Computed values

1. trigonal ordered ZnS0.5Se0.5 in P3m1, -1.5% isotropic strain within the (0001) plane: revPBE+D3(BJ) computed electronic band gap 1.69 eV
2. cubic CSc3Sn in Pm-3m: DFT (PBEsol) atomic volume 18.0 A^3/atom